First-principles data

With DFT (r2SCAN), we obtain for Sc5Mg2NiPd2 (P4/mbm, tetragonal) a ρλ figure of merit along the worst transport axis of 22.7 ×10⁻¹⁶ Ω m². Calculations on ScNi3Ge2 (P63/mmc, hexagonal) with DFT (r2SCAN) yield a reflectivity at 450 nm of 47 %, a reflectivity at 550 nm of 47 %, a reflectivity at 633 nm of 53 % and a reflectivity at 650 nm of 55 %. With r2SCAN+U, we obtain for Ba2VF6 (P21/c, monoclinic) an avg. Bader vol. (Ba) of 23.9 Å³, an avg. Bader vol. (V) of 10.0 Å³ and an avg. Bader vol. (F) of 15.8 Å³. Calculations on Y5Sc (P-62m, hexagonal) with DFT (r2SCAN) yield a calculated band-gap energy of 0.0 eV. Calculations on Tl3PaPu2Se6 (C2/m) with r2SCAN+rVV10 yield a saturation magnetization of 0.39 T and a spin polarization at EF of 100 %. With r2SCAN+rVV10, we obtain for Cu3ZrTe4 (P-43m, cubic) a G of 16.9 GPa, a Young's modulus of elasticity of 43.9 GPa, a Poisson ratio of 0.30, a density of 6.30 g/cm3, a B of 36.5 GPa and an A^U of 0.00. With DFT (r2SCAN), we obtain for Rb3BaMg2F9 (P-3m1, trigonal) an E_above_hull of 60 meV atom⁻¹, a cohesive energy of 4.57 eV per atom and a density of 4.09 g/cm3. With DFT (r2SCAN), we obtain for WFe5Al2 (I4/mmm, tetragonal) a magnetic moment per atom of 0.0 μ_B/atom. Calculations on RaMn(PO4)2 (C2/m, monoclinic) with r2SCAN+U yield an avg. Bader vol. (Ra) of 28.4 Å³, an avg. Bader vol. (Mn) of 6.5 Å³, an avg. Bader vol. (P) of 2.8 Å³ and an avg. Bader vol. (O) of 14.9 Å³. With r2SCAN shifted to the HSE06 gap, we obtain for TlAlTiO4 (Imm2, orthorhombic) an E_onset (direct absorption, α = 1/μm) of 5.17 eV, a calculated energy difference ΔE (absorption onset minus band gap) of 0.62 eV, an E_onset (direct absorption, α = 10/μm) of 5.65 eV, a direct optical absorption coefficient α at λ = 589 nm of 0.00 per μm and a theoretical maximum power conversion efficiency of a 0.5 μm thick solar cell from direct absorption of 0.0 %. With r2SCAN+U shifted to the HSE06 gap, we obtain for Sr2ScCrO6 (C2/m, monoclinic) a calculated energy difference ΔE (absorption onset minus band gap) of 0.24 eV, an E_onset (direct absorption, α = 10/μm) of 1.63 eV, a direct optical absorption coefficient α at λ = 589 nm of 12 per μm and a theoretical maximum power conversion efficiency of a 0.5 μm thick solar cell from direct absorption of 24.6 %. With DFT (r2SCAN), we obtain for Ni5Cu3 (Cmmm) a magnetic moment per atom of 0.3 μ_B/atom. With DFT (r2SCAN), we obtain for ZrPt5Sb (P4/mmm, tetragonal) a ħω_p of 2.99 eV, an rms band velocity at the Fermi level of 3.74 ×10⁵ m/s, a ρλ of 22.6 ×10⁻¹⁶ Ω m², a plasma frequency along the direction where it is lowest of 2.74 eV, a Drude plasma energy (maximum over directions) of 3.11 eV and a product of resistivity and electron mean free path along the most favourable axis of 21.2 ×10⁻¹⁶ Ω m². Calculations on BaZn2In2 (I4/mmm, tetragonal) with DFT (r2SCAN) yield a mean atomic volume of 26 Å^3/atom. Calculations on NaLi2NpCl6 (R3) with DFT (r2SCAN) yield a dNN(Li–Cl) of 2.49 angstrom, a dNN(Np–Cl) of 2.74 angstrom and a dNN(Na–Cl) of 2.76 angstrom. Calculations on CaLaAgSe3 (Cmcm) with r2SCAN+rVV10 shifted to the HSE06 gap yield a calculated energy difference ΔE (absorption onset minus band gap) of 0.42 eV, an E_onset (direct absorption, α = 10/μm) of 3.23 eV, a direct optical absorption coefficient α at λ = 589 nm of 0.00 per μm and a theoretical maximum power conversion efficiency of a 0.5 μm thick solar cell from direct absorption of 9.3 %.